First-principles data

With HSE06-D3//r²SCAN+rVV10, we obtain for SiH2(NHtBu)2 adsorbed on Ge(100)-(2×1), with one OH and one H on each dimer, and every OH on the same side of the row (coverage 0.39 per nm², reacted: split into SiC8H22N2O (with OH from the surface, unbound) and H (on Ge), 1 Si-H bond opened) (remark: not checked against measurements; other products may be lower) an adsorption energy of the reacted state relative to the gas-phase molecule (negative if exothermic) of -1.69 eV.
With r²SCAN+rVV10, we obtain for the reaction Si-H + H2 → Si-H + H2 of one molecule with one Si-H bond in a-SiCN:H with 21 at.% H (modeled as Si46N32C26H28) (for a representative 1.49 Å bond between the Si under attack (bound to 1 H, 2 N, 1 C) and the leaving-group H (bound to 1 Si)) (remark: barely checked against measurements; the glass is a bond-switching model; other bonds change too; this glass's gap and easiest reactions may be those of defects; probably about 0.2 eV too low, to judge by coupled cluster on molecules) a ΔE‡ (relative to the separated gas molecule and glass) of 2.50 eV and an E_act with respect to the molecule's most favorable state next to the bond of 2.65 eV.
Calculations on a Zn atom (bonded to 4 O and 1 H; to 5 O without the defect; 1.80 Å from the defect) at an O vacancy holding one H (charge -1; as H on metal; the missing O was bonded to 1 In and 3 Zn; nearest metals Zn at 1.9 Å, Zn at 2.1 Å, Zn at 2.1 Å, In at 2.2 Å and Zn at 3.1 Å) in amorphous indium-zinc oxide (1:3 In:Zn) with r2SCAN meta-GGA (remark: not checked against measurements; a learned potential made the glass; it may ionize in a larger cell; metals trap two of the electrons, and in HSE06 such forms are almost never as stable as charge +1; without the cell's charged background, about 0.2 eV higher per unit of positive charge; with the core hole its sign may differ) yield an initial-state ΔBE(Zn 1s) vs. the Zn mean in the defect-free film of 0.64 eV and an initial-state ΔBE(Zn 1s) vs. the same atom without the defect of 0.42 eV.
Calculations on substitutional palladium on the aluminum site (PdAl) in YAG garnet (at the 16a Wyckoff position with 6 O nearest neighbours, average distance 1.92 Å) with r2SCAN meta-GGA yield a distance between Pd and its nearest neighbor O in the +1 charge state of 2.00 Å, a displacement of Pd from the lattice site in charge state +1 of 0.00 Å, a distance between Pd and its nearest neighbor O in the 0 charge state of 2.03 Å, a displacement of Pd from the lattice site in charge state 0 of 0.00 Å, a distance between Pd and its nearest neighbor O in the -1 charge state of 2.19 Å and a displacement of Pd from the lattice site in charge state -1 of 0.00 Å.
Calculations on the [Cd(C3H2O4)2(H2O)3]²⁻ anion in water (octahedral, singlet, ligand bound by 3 carboxyl O; ligand, in any protonation state: malonate) with ωB97M-V/SMD//B3LYP-D4 with no outer waters yield a partial charge on Cd from IAO population analysis of 1.57 e, a mean intrinsic atomic orbital charge per malonate ligand of -1.77 e, an average net charge per water ligand from IAO population analysis of -0.01 e and an IAO partial charge of the most positively charged hydrogen atom of 0.425 e.
Calculations on Si3H8 adsorbed on Si-terminated PtSi(011) (axes b < a < c) precovered with 4.4 PF3 per nm² (in-plane cell area 1.58 nm²) with r²SCAN+rVV10//rev-vdW-DF2 (remark: the same calculation in rev-vdW-DF2 missed its lab check on clean surfaces; the layer has a lower arrangement that the search missed; the search may have missed a lower arrangement of the layer) yield an adsorbate binding energy (negative = attractive) of -0.47 eV and a change in adsorbate binding energy from the clean surface (positive = weakened, negative = strengthened) of 0.04 eV.
Calculations on the removal of one surface atom as Rh(g) on Cl-covered Rh(111) at a coverage of 1.3 Cl atoms/nm², starting from the clean surface (surface area of 0.75 nm² per cell) with rev-vdW-DF2//r²SCAN+rVV10 (remark: not checked against measurements; an upper bound; its electronic state is in doubt; r2SCAN+rVV10's magnetism here may be an artefact) yield a ΔE_rem (minimum over sites found, any ligands supplied by the surface) of 7.26 eV.
Calculations on the reaction Cu(hfac)(cod)* → Cu(hfac)* + cod* on Al-terminated θ-CuAl2(001) precovered with 1.6 hfac per nm² (1.83 nm² cell, cod: 1,5-cyclooctadiene, hfac: hexafluoroacetylacetonate) with RPBE//rev-vdW-DF2 (remark: the barrier may be far too high, as the path may not begin at the reactant's lowest pose; the surface itself rearranges; the layer rearranges into a higher form than its reference, and a lower one may exist; it binds differently on the clean surface; further bonds break past the saddle) yield a transition-state energy relative to that on the clean surface, both referenced to the gas phase of 1.85 eV.
With r2SCAN meta-GGA, we obtain for the molybdenum-gallium pair (MoIn–GaIn) in bixbyite indium oxide [Ia-3] (lowest-energy structure taken separately for each charge) (remark: not checked against measurements) a relaxation volume in charge state +2 with the Fermi level at the valence band maximum of -10.0 Å^3 and a relaxation volume of the defect with charge +2, electron chemical potential at the CBM of 0.8 Å^3.
Calculations on N on O's site near the interface of amorphous SiO2 on amorphous InGaZnO4 (5.5 Å into the amorphous SiO2 from interface 1, at a site bonded to 2 Si) with HSE06 hybrid DFT (remark: one site in one model) yield an integrated spin density in charge state -1 of 0.00 Bohr magnetons, a shortest bond distance from the N atom, to a neighbouring Si, charge state -1 of 1.605 Å and a q_IAO(N), charge state -1 of -1.23 e.
Calculations on the reaction Hf-O + H2S → Hf-SH + H-O of one molecule with one Hf-O bond in non-crystalline HfSiO4 (scissile bond 2 Å, one site picked for a low-lying TS, Hf reaction center bound to 6 O, departing O bound to 1 Si and 1 Hf at 164° from the scissile bond) with r²SCAN on r²SCAN+rVV10 geometries (remark: the same calculation in r2SCAN+rVV10 missed its lab check on reaction energies; a learned potential made the glass; other bonds change too; the search is unsure in glasses with a metal; the attacked bond doesn't fully break) yield a reaction energy ΔE referenced to the isolated molecule and the bare glass, negative if favorable of -0.23 eV.
Calculations on a Ga atom (neighbours O at 1.82, 1.85 and 1.86 Å; H at 1.63 Å; nearest metal Ga at 3.10 Å; 1.63 Å from the defect) at an O vacancy holding two H (charge 0; as two H on metals; the missing O was bonded to 2 In and 2 Ga; nearest metals Ga at 2.0 Å, Ga at 2.0 Å, In at 2.6 Å, In at 2.6 Å and Ga at 3.5 Å) in amorphous indium-gallium oxide (2:1 In:Ga) with r²SCAN ΔSCF (remark: not checked against measurements; a learned potential made the glass) yield a Ga 2p XPS binding energy shift vs. the mean over Ga atoms in the defect-free film of 0.39 eV.
Calculations on the band of the bend of OH bonded to Ga and In (the lower in wavenumber of 2 such; one mode per cell) at the reacting site before the step O-GaMe2* + H2O → O-GaMe(OH)* + CH4 (earlier: GaMe3 binds at O-H and loses Me as CH4) on amorphous InGaZnO4 with 6.9 OH per nm² (1.2 nm² cell) with r²SCAN+rVV10 (remark: such values missed their lab check in r2SCAN+rVV10; one small patch, and a learned potential made the glass) yield an ω_harm of 783 cm⁻¹ and an ω_harm (D in place of H) of 568 cm⁻¹.
With r2SCAN meta-GGA, we obtain for a Ti_Ru substitutional defect at the Σ9 (221)[1-10] symmetric tilt GB in RuAl (CsCl type) (solute on the roomiest Ru site, 0.80 nm² of boundary per solute atom) (remark: not checked against measurements) an impurity segregation energy with respect to a substitutional lattice site in bulk RuAl (negative if bound) of 0.53 eV.
Calculations on the etch step (*N)3Si(OH) + H2O(g) + H2O(g) → (*N)2Si(OH)2 + *NH + H2O(g) (H2O breaking the Si-N back bond, with a second H2O as the proton's relay) on β-Si3N4(10-10) (NH2: 4.5 nm⁻², NH: 4.5 nm⁻²) (simulation cell of 1.32 nm²) with r²SCAN+rVV10 (remark: not checked against measurements; a better way to the gas may need less) yield an E_des of the gaseous product of 0.36 eV.
Calculations on Hf on Al's site next to Zr on Al's site in α-Al2O3 [R-3c] (in its lowest form at each charge) with HSE06 hybrid DFT (remark: the supercell may bias an open shell's anisotropy; not checked against measurements) yield a (+1/0) charge transition level above the VBM at -1.5% hydrostatic volume change of 5.885 eV, a (+1/0) charge transition level above the VBM at +1.5% hydrostatic volume change of 5.843 eV, an ε(+1/0) − E_VBM at -2% biaxial (001) strain of 5.919 eV, an ε(+1/0) − E_VBM at +2% biaxial (001) strain of 5.581 eV, a CTL (+1/0) from the valence band edge at -1% strain, [100] uniaxial loading, most favourable orientation of 5.873 eV and a CTL (+1/0) from the valence band edge at +1% strain, [100] uniaxial loading, most favourable orientation of 5.814 eV.
With HSE06 hybrid DFT, we obtain for the zirconium-sulfur pair (ZrAl–SN) in wurtzite aluminum nitride (charge -1, spin 1/2, about C1 symmetry, nucleus: N with 3 Al at 1.81 to 1.86 Å and 1 Zr at 2.13 Å, 2.13 Å from the atom with the most spin) (remark: the ground state is unsure) a ¹⁴N Fermi contact hyperfine constant of -0.35 MHz, a dipolar hyperfine coupling T of ¹⁴N (A∥ = A_iso + 2T) of 2.10 MHz, a ¹⁴N nuclear quadrupole coupling constant of -1.06 MHz, an electric field gradient asymmetry parameter of 0.13, a Voronoi atomic spin population ρ of 0.054 electrons and a spin-up minus spin-down p occupation in the atom's PAW sphere of 0.015 electrons.
With optB86b-vdW, we obtain for a bilayer of H-WSTe (S-W-Te from the bottom) on H-WSTe (Te-W-S from the bottom) sliding from AbA BcB to AbA CaC stacking (registry given bottom first, anions in caps) (remark: not checked against measurements; sensitive to the choice of valence shells) an interlayer cohesive energy of 25.26 meV/Å^2, a barrier to relative in-plane translation of the layers of 17.84 meV per unit cell, an E_barrier/A for interlayer sliding of 1.843 meV/Å^2 and a τ_max for interlayer sliding of 483 MPa.
With r²SCAN+rVV10, we obtain for a shorted thin-film capacitor of wurtzite-structured Zn0.67Mg0.33O(0001) with Al-terminated CoAl(001) as top and bottom electrodes (8 cation layers, ordered alloy with the minority cation in zigzag chains, CsCl-structure CoAl electrodes strained to the film's in-plane lattice, single domain) (remark: not checked against measurements; an interface reacted) an out-of-plane strain at the film center relative to bulk with the same in-plane lattice parameters of 0.0 %.
Calculations on gaseous c-C3F6 (name: hexafluorocyclopropane) with binary-encounter-Bethe (BEB) theory on G0W0 levels//ωB97X-D3(BJ) (remark: not checked against measurements) yield a k_iz (Maxwellian, T_e = 2 eV) of 3.6e-17 m³/s, a k_iz (Maxwellian, T_e = 3 eV) of 5e-16 m³/s, a k_iz (Maxwellian, T_e = 5 eV) of 5.4e-15 m³/s and a k_iz (Maxwellian, T_e = 10 eV) of 4.4e-14 m³/s.
Calculations on RuCl4 + SiH2Cl2 → Ru(SiHCl2)Cl3 + HCl (silylation, gas phase) with transition-state theory with Eckart tunneling on PW6B95-D3(BJ)//ωB97X-D3(BJ) (remark: not checked against measurements; a ground state's spin is unsure; part of the path wasn't followed, so the barrier may be higher; needs a change of spin, so may be far slower; a path in another spin may be far faster) yield a singlet-channel log₁₀[k_∞(100 °C)/(cm³ molecule⁻¹ s⁻¹)] of -25.7, a singlet-channel log₁₀[k_∞(200 °C)/(cm³ molecule⁻¹ s⁻¹)] of -23.3, a singlet-channel log₁₀[k_∞(300 °C)/(cm³ molecule⁻¹ s⁻¹)] of -21.7 and a singlet-channel log₁₀[k_∞(400 °C)/(cm³ molecule⁻¹ s⁻¹)] of -20.5.
Calculations on a surface Hf atom (bonded to 5 O, and to F of the adsorbate; 1.4 Å below the adsorbate-free surface's top heavy atom) beside reacted WF6 (split into F5H2NW (with NH2 from the slab, on Hf and O) and F (on Hf)) on aminated monoclinic HfO2(001) slab with 3.8 NH2 and 3.8 OH per nm², both in bridge sites (adsorbed at a surface density of 0.95 × 10¹⁴ per cm²) with PBEsol ΔSCF on r²SCAN+rVV10 geometries (remark: its lab check passed, but had no case like this; the surface is metastable, as it has a lower form; its calibration, in a metal, may not carry over; other products may be lower; less sure for a transition metal in a compound) yield a binding energy E_b of the hafnium 4f7/2 level with respect to the vacuum level of the surface without adsorbates (calibrated to one measured line) of 20.44 eV.
With HSE06-D3(BJ) on r²SCAN+rVV10 geometries, we obtain for a bilayer of GaSe-type Ga2SeTe (Se-Ga-Ga-Te from the bottom) on SnSe2 in AbC BccB stacking (sites labeled bottom to top, uppercase for anions and lowercase for cations, strained to the same lattice parameter) (remark: not checked against measurements; sensitive to the layer spacing, which this method didn't relax) an energy relative to AbC AbbA stacking of 12.18 meV per unit cell.
Calculations on Zn on Zr's site in monoclinic ZrO2 [P21/c] (net spin 2 μB at charge +2 and 1 μB at charge +1) with DD-r²SCAN (remark: the same atoms are lower as another defect; one charge is never the lowest (negative U); the host itself traps this carrier about as well) yield an ε(2+/+) − E_v of 1.10 eV and an E_c − ε(2+/+) of 4.91 eV.